Computed values

When Fe on Sb's site in SbO(AsO4) [P212121] is calculated with r²SCAN with HSE06 band edges, the luminescence band width at 300 K for capture of a hole by the defect with charge -1 is 0.62 eV.
When a neutral Zr vacancy in cubic HfIrMnZr [#216] (Zr-rich chemical potentials) is calculated with r2SCAN (remark: ends as Mn on Zr's site beside a vacancy of Mn), the energy of formation with atoms fixed at their unrelaxed positions is 4.42 eV.
When the (10-10) surface of hexagonal NaNbS2 [#194] (terminated by half a layer of NaNb, with S beneath, from the bulk band edges) is calculated with r2SCAN, the electron affinity (EA) is 2.28 eV.
We ran r²SCAN with HSE06 band edges on interstitial H in orthorhombic Pt3Se8Ta2 [#55] and found that its (+1/0) charge transition level above the VBM is 1.13 eV and its (+1/0) charge transition level below the CBM is 0.04 eV.
We ran r²SCAN+rVV10 on the dilute limit of In doping in rhombohedral PtTe [#166] (remark: it replaces Te) and found that its E_sol at the solubility limit is 1.19 eV and its solute relaxation volume is -1.3 Å³ per solute atom.
We ran r²SCAN+rVV10 on tetragonal Au2CaF12 [#115] and found that its calculated minimum vertical band gap in the presence of SOC is 2.17 eV.
We ran r²SCAN with HSE06 band edges on Gd substituting for Nb in monoclinic GaNbO4 (gallium orthoniobate) [#12] and found that its number of unpaired non-4f electrons (q = +3) is 1, its number of unpaired non-4f electrons (q = +2) is 0.00, its number of unpaired non-4f electrons (q = +1) is 1, its number of unpaired non-4f electrons (q = 0) is 0.00, its number of unpaired non-4f electrons (q = -1) is 1 and its number of unpaired non-4f electrons (q = -2) is 0.00.
When a randomly substituted solid solution of Cr0.25V0.75 [#229] is calculated with r2SCAN, the formation energy is 0.03 eV per atom.
We ran r²SCAN+rVV10 with HSE06 band edges on interstitial H in K3BAs2 [C2/c] and found that its (+1/0) charge transition level above the VBM is 0.54 eV, its (+1/0) charge transition level below the CBM is 1.56 eV, its (0/-1) charge transition level above the VBM is 0.88 eV and its (0/-1) charge transition level below the CBM is 1.23 eV.
When the (11-21) surface of ε-diiron nitride (terminated by half a layer of N, with 3 Fe beneath) is calculated with r2SCAN, the mean in-plane tensile surface stress is 2.2 N/m.
When the (110) surface of tetragonal ordered Ta0.2Nb0.8Mo [#123] (TaNb4Mo5-terminated, with TaNb4Mo5 beneath) is calculated with r2SCAN, the mean in-plane tensile surface stress is 3.9 N/m.
We ran r²SCAN+rVV10 with HSE06 band edges on Se substituting for Te in pyrite-type magnesium ditelluride (growth conditions giving the lowest defect formation energy) and found that its defect formation energy at the valence band maximum (q = 0) is 0.47 eV, its defect formation energy at the valence band maximum (q = -1) is 2.01 eV and its defect formation energy at the valence band maximum (q = -2) is 3.84 eV.